Computed values

[rev-vdW-DF2//r²SCAN+rVV10] initially bare Ag(111), after adsorbing 6.9 Br per nm², 0.86 nm² cell (remark: a rebuilt layer, which a real surface needn't reach; r2SCAN+rVV10 missed its lab check on level shifts): work function = 5.67 eV, change in work function from the unmodified surface = 0.93 eV
[r²SCAN+rVV10] otherwise clean Ge(001)-2×1, reaction CH3* + H* → CH4(g) (recombinative desorption) at facing atoms of two dimer rows (Ge-CH3 and Sn-H), 2.56 nm² cell (remark: this method missed its lab check on barriers): activation barrier = 1.80 eV, reverse barrier (from the adsorbed products) = 1.74 eV
[LC-ωPBE-D3(BJ)/SMD//B3LYP-D4] aqueous-phase Si–Cl bond breaking induced by the OH⁻ ion in Si(SiH3)3–Cl (model cluster for halogen-etched silicon), 4 added explicit waters, c(etchant) = 1 mol/L, along the associative path (remark: this method missed its lab check; no saddle was found, so a constrained structure stands in for it): Gibbs energy of the first transition state relative to the separated reactants (Si-O forms, 25 °C) = 33.3 kJ/mol
[HSE06 ΔSCF on r²SCAN geometries] a-InGaZnO (In:Ga:Zn = 1:3:6), Zn atom (neighbours O at 1.92, 1.92 and 2.07 Å; H at 1.68 Å; nearest metal Zn at 2.67 Å; 1.68 Å from the defect) at interstitial H (charge -1; as H on metal; nearest metals Zn at 1.7 Å, Zn at 1.7 Å, Zn at 3.1 Å, Zn at 3.1 Å and Zn at 3.3 Å) (remark: not checked against measurements; a learned potential made the glass; usually not the lowest form at this charge; without the cell's charged background, about 0.2 eV higher per unit of positive charge): core-level Zn 2p binding-energy shift (relative to its element's mean in the defect-free film) = -0.15 eV
[rev-vdW-DF2//r²SCAN+rVV10] α-cristobalite SiO2(101) with 4.9 single silanols per nm², reaction O-SbCl2* + Se(SiMe3)2 → O-SbCl(Se(SiMe3))* + SiMe3Cl (ligand swap with a co-reactant; following O-H* + SbCl3 → O-SbCl2* + HCl; the grafted Sb is bonded to one O of the surface), 1.63 nm² cell (remark: not checked against measurements; a higher saddle may lie on the way): activation barrier (from the adsorbed state) = 1.11 eV, transition-state energy (relative to the separated reactants) = 0.15 eV, reverse barrier (from the adsorbed products) = 0.92 eV, overall barrier (largest rise from any state to a later one, desorption included) = 1.11 eV
[r²SCAN on HSE06 geometries] MgO, Cu_Mg, charge 0, spin 1/2, about D4h symmetry, nucleus: Mg with 6 O at 2.06 to 2.11 Å, 4.22 Å from the atom with the most spin, mean of 4 alike: quadrupole coupling eQVzz/h of ²⁵Mg = -1.92 MHz, net spin on the atom (in its Voronoi cell) = 0.002 electrons
[harmonic transition-state theory on RPBE//rev-vdW-DF2] SiH3CH3* → CH3* + SiH3* on Si-terminated NbSi2(10-12) with 13.7 preadsorbed Si atoms/nm², cell cross-section 1.53 nm^2 (remark: the layer has a lower arrangement that the search missed): log10 of the reaction probability per collision from the gas (300 °C) = -22.1
[DD-PBE0 on HSE06 geometries] tetragonal rutile SnO2, H_i–Zn_Sn pair, charge 0, spin 1/2, about C1 symmetry, nucleus: Zn with 4 O at 1.95 to 2.18 Å, part of the defect, 2.35 Å from the atom with the most spin: quadrupole coupling eQVzz/h of ⁶⁷Zn = 24.0 MHz, net spin on the atom (in its Voronoi cell) = -0.003 electrons